CrO (P42/mmc)
functional: PBEsol
electron band mass: 0.60 m_e

Pb4 S3 Se2 Sn1 (I4/mmm)
functional: r²SCAN
electron band mass: 0.15 m_e

H3 Li1 O2 (C2/m), ε$_{biax}$ = +1.5% in the (001) plane
functional: r²SCAN-L
electron band mass: 0.57 m_e

C$_{2}$H$_{5}$F$_{6}$N$_{2}$Bi (P2$_{1}$/c), with the lattice vectors of C$_{2}$H$_{5}$F$_{6}$N$_{2}$Sb
functional: HSE06+D3
electron band mass: 1.95 m_e

Cd2 Se1 Te1 (P$\bar{4}$m2), ε_[100] = +2%, uniaxial
functional: r²SCAN
electron band mass: 0.09 m_e

Ge1 O8 Si1 Ti2 (I$\bar{4}$m2), with the lattice vectors of Zr$_{2}$SiGeO$_{8}$
functional: PBEsol
remark: doubtful
electron band mass: 4.18 m_e

Pb3Hg2S5 (C2/m)
functional: mBJ
electron band mass: 0.24 m_e

tetragonal scheelite BiVO4 (I41/a), -0.8% biaxial strain in the (001) plane
functional: HSE06
electron band mass: 1.04 m_e

KTaO3 (Cmmm)
functional: AM05
electron band mass: 0.44 m_e
lab value: KTaO3 (perovskite, Pm-3m): electron mass = 0.8 m_e (density-of-states, Seebeck coefficient)

WOBr4 (I4), -2.25% biaxial strain in the (001) plane
functional: LDA
remark: doubtful
electron band mass: 0.63 m_e

C$_{5}$H$_{5}$Cl$_{3}$Ti (P2$_{1}$/m), at p = 1.5 GPa
functional: LDA
remark: doubtful
electron band mass: 3.70 m_e

CH4N2Se (Pmc21)
functional: r²SCAN+D3(BJ)
electron band mass: 2.08 m_e

Ba2 Bi2 O7 (C2/m), ε$_{biax}$ = -2.4% in the (010) plane
functional: PBEsol
electron band mass: 0.56 m_e

CsNaBr2 (P4/nmm), +1.5% biaxial strain in the (001) plane, other dimensions held
functional: r²SCAN
electron band mass: 0.38 m_e

C1 O1 (Pnma), at p = 1 GPa
functional: rev-vdW-DF2
electron band mass: 1.25 m_e

Al1 Nb1 O6 Sr2 (P4/mmm)
functional: LDA
remark: doubtful
electron band mass: 0.39 m_e